DFT results

r2SCAN gives Li3Ni4Cu in Pmna a volumetric mass density of 6.10 g cm⁻³, a decomposition energy (negative if stable) of 39 meV/atom, an E_coh per atom of 3.37 eV/atom and a density of states at the Fermi energy of 0.58 per eV per atom. r2SCAN gives a (312)-oriented surface of TcMo₇ in P4/mmm, #123 a γ_surf of 3.06 J/m². r2SCAN predicts that Ga₄Nb₂C₅ in R-3m, #166 has a formation energy of 0.11 eV/atom. r2SCAN+rVV10 gives MnZn₃S₄ in P3m1, #156 a largest site-resolved magnetic moment of 4.08 μB, a Js of 0.00 T and a ferromagnetic stabilization energy relative to the lowest competing magnetic order of -145 meV per magnetic atom.